HfZrCS in P-6m2, fluorine substitutional on carbon (F<sub>C</sub>), site fraction 1/8 by PBEsol -> substitution energy 0.29 eV